First-principles data

Compound  Symmetry  System  Method  Remark  Result
ZnInGaO4  R3m, rhombohedral  iridium on the indium site, modeled as ordered, uncharged defects at 1E20/cm³  PBEsol (partly with r2SCAN force constants) + T-matrix and Boltzmann transport  the same calculation in r2SCAN missed its lab check; the real, disordered material conducts heat much less well  300 K lattice thermal conductivity k⊥c 24.2 W m-1 K-1; lattice thermal conductivity along the c axis at 300 K 16.0 W m-1 K-1
BN  F-43m  Fe on B's site, charge -2, 3 unpaired electrons, no free-carrier scattering, 1e20 defects/cm³  PBEsol (partly with r2SCAN force constants) + T-matrix and Boltzmann transport  the same calculation in r2SCAN missed its lab check on dopants that give free carriers; leaves out scattering by the defect's spin or reorientation; from a small supercell, whose images affect the defect strongly  lattice thermal conductivity κL at 300 K in the mass-only approximation for defect scattering 390 W m-1 K-1
monoclinic Ga2O3  -  niobium on the gallium site, Ga(oct) site, q = +1, 1 unpaired electron, phonon scattering by free carriers omitted, 1×10^20 cm^-3 defects, orientation-averaged  HSE06 (partly with r2SCAN force constants) + T-matrix and Boltzmann transport  the same calculation in r2SCAN missed its lab check on dopants that give free carriers; the defect's scattering is probably a little low; leaves out scattering by the defect's spin or reorientation  κL (300 K, boundary MFP 20 nm) 5.31 W m-1 K-1; κL (300 K, boundary MFP 100 nm) 8.37 W m-1 K-1; κL (300 K, boundary MFP 1000 nm) 12.5 W m-1 K-1
monoclinic ZrO2  P21/c, monoclinic  iron interstitial, q = +3, S = 3/2, n_def = 1×10²⁰ cm⁻³, without phonon–carrier scattering, orientational average  PBEsol (partly with r2SCAN force constants) + T-matrix and Boltzmann transport  the same calculation in r2SCAN missed its lab check on dopants that give free carriers; the defect's scattering is probably a little low; leaves out scattering by the defect's spin or reorientation; the host's anharmonic force constants fit less well than usual  κL (300 K, boundary MFP 20 nm) 4.38 W m-1 K-1; κL (300 K, boundary MFP 100 nm) 6.17 W m-1 K-1; κL (300 K, boundary MFP 1000 nm) 8.01 W m-1 K-1